cubic perovskite barium titanate, [110] axis strained by +1%, remaining dimensions unchanged by GLLB-SC (remark: doubtful) -> harmonic average of the effective mass of holes over crystal directions 1.326 m_e
In2Ge2O7 (indium germanate) (Fd-3m, no. 227), (001) biaxial strain, ε = -1% by r²SCAN (remark: doubtful) -> harmonic average of the effective mass of holes over crystal directions 1.799 m_e
HfNBr (hafnium nitride bromide) (R-3m, no. 166), at the lattice parameters of HfNCl by LDA -> harmonic average of the effective mass of holes over crystal directions 0.560 m_e
ZnSiO3 (Ibam), -0.5% uniaxial strain along [010] by GGA-PBEsol -> harmonic average of the effective mass of holes over crystal directions 1.569 m_e, strain energy 0.050 meV/atom, uniaxial stress (+ tensile, − compressive) -0.162 GPa
SnSi5Ge6 (Pmm2) by AM05 (remark: doubtful: the gap is so narrow that the bands may be inverted) -> harmonic average of the effective mass of holes over crystal directions 0.148 m_e
Rb2LiLuCl6 (R-3m), on the lattice of Cs2LiLuCl6 by LDA -> harmonic average of the effective mass of holes over crystal directions 1.494 m_e
Au3TaS2Te2 (Cmm2, no. 35) by LDA -> harmonic average of the effective mass of holes over crystal directions 0.291 m_e, polycrystalline shear modulus in the Voigt-Reuss-Hill approximation 21.00 GPa, isotropic Young's modulus in the Voigt–Reuss–Hill (VRH) scheme 54.00 GPa, Poisson's ratio (Voigt–Reuss–Hill average) 0.285, speed of sound (longitudinal, polycrystalline) 2.856 km/s
rock-salt rubidium chloride by RPBE -> harmonic average of the effective mass of holes over crystal directions 2.344 m_e
NaPF4 (Cmcm, no. 63) by r²SCAN -> harmonic average of the effective mass of holes over crystal directions 2.292 m_e
HfTiO4 (P21), +1% uniaxial strain along [100] by GGA-PBEsol (remark: doubtful) -> harmonic average of the effective mass of holes over crystal directions 2.578 m_e
GaAlAs2 (P3m1, no. 156) by GGA-PBE -> harmonic average of the effective mass of holes over crystal directions 0.167 m_e
Sn2AsPCl2, freestanding sheet by GGA-PBEsol -> harmonic average of the effective mass of holes over crystal directions 0.205 m_e
GaAl5P6 (Cm, no. 8) by rSCAN -> harmonic average of the effective mass of holes over crystal directions 0.424 m_e
cubic strontium titanate by LDA (remark: doubtful) -> harmonic average of the effective mass of holes over crystal directions 1.095 m_e
CsLuTi2O6 (Amm2, no. 38) by GGA-PBEsol -> harmonic average of the effective mass of holes over crystal directions 1.520 m_e
Al4PAs3 (Amm2) by MS2 -> harmonic average of the effective mass of holes over crystal directions 0.298 m_e
Na4SnS4 (sodium tetrathiostannate) (P-42_1c, no. 114) by r²SCAN -> harmonic average of the effective mass of holes over crystal directions 1.104 m_e
SnC (tin carbide) (P6_3mc, no. 186), +3% (0001) biaxial strain, out-of-plane dimension fixed by GLLB-SC -> harmonic average of the effective mass of holes over crystal directions 0.135 m_e
Li2PbTiO4 (I-4m2, no. 119), at a pressure of 4 GPa by LDA+U -> harmonic average of the effective mass of holes over crystal directions 0.620 m_e
Mg2SiO4 (magnesium orthosilicate) (Fd-3m, no. 227), [110] axis strained by -2.4%, remaining dimensions unchanged by GGA-PBEsol (remark: doubtful) -> harmonic average of the effective mass of holes over crystal directions 1.941 m_e
In2ClBr, freestanding sheet by r²SCAN -> harmonic average of the effective mass of holes over crystal directions 0.699 m_e
NaLaHfSnO6 (I-4, no. 82), [110] axis strained uniaxially by -0.8% by r²SCAN -> harmonic average of the effective mass of holes over crystal directions 1.819 m_e, strain energy 0.738 meV/atom, uniaxial stress (+ tensile, − compressive) -2.095 GPa
Li4SiGeO6 (Cm), -2.4% uniaxial strain along [001] by vdW-DF2 -> harmonic average of the effective mass of holes over crystal directions 2.496 m_e, strain energy 1.763 meV/atom, uniaxial stress (+ tensile, − compressive) -2.468 GPa
ScB5N6 (R32), at 1.5 GPa by PBE+D3(BJ) -> harmonic average of the effective mass of holes over crystal directions 2.637 m_e
HfSn2S5Se (P3m1) by GGA-PBE -> harmonic average of the effective mass of holes over crystal directions 0.564 m_e
AlPb2NbO6 (Pmm2), on the lattice of ScPb2NbO6 by MS2 (remark: doubtful) -> harmonic average of the effective mass of holes over crystal directions 0.681 m_e
Ba2ZrSnO6 (P4/mmm, no. 123), (001) biaxial strain, ε = +2.4% by GGA-PBE (remark: doubtful) -> harmonic average of the effective mass of holes over crystal directions 1.260 m_e, strain energy 14.83 meV/atom
Al3PAs2 (P3m1, no. 156), +4.5% [11-20]/[0001] shear strain by PBE+D3 -> harmonic average of the effective mass of holes over crystal directions 0.282 m_e
In3Ga3S2Se4 (Cm, no. 8) by GLLB-SC -> harmonic average of the effective mass of holes over crystal directions 0.369 m_e
TiBr2 (titanium dibromide), freestanding sheet by GGA-PBEsol (remark: doubtful: the gap is so narrow that the bands may be inverted) -> harmonic average of the effective mass of holes over crystal directions 1.595 m_e
Al4SnO8 (C2/m, no. 12), (001) biaxial strain, ε = +0.75% by GGA-PBEsol -> harmonic average of the effective mass of holes over crystal directions 4.354 m_e, strain energy 1.302 meV/atom, mean in-plane stress σ∥ (positive = tensile) 2.614 GPa
W3S4Se2, freestanding sheet by GGA-PBEsol -> harmonic average of the effective mass of holes over crystal directions 0.438 m_e